ZnGaAlO<sub>4</sub> in Imma | r²SCAN+rVV10 | D<sub>calc</sub>: 5.47 g/cc | energy above the convex hull of competing phases: 8 meV per atom | energy of cohesion: 5.34 eV atom⁻¹
GaSiO<sub>3</sub> in C2/c, nonmagnetic calculation | r²SCAN | D<sub>calc</sub>: 4.33 g/cc | energy of cohesion: 5.53 eV atom⁻¹